Simulation summary

At the PW6B95-D3(BJ)//ωB97X-D3(BJ) level, the homogeneous gas-phase silylation step RhCl(CO)₂ + SiH₄ → Rh(SiH₃)(CO)₂ + HCl (remark: not checked against measurements; the saddle lies below the separated products) shows a ΔH‡(298 K) relative to separated reactants on the singlet surface of 8.9 kJ/mol.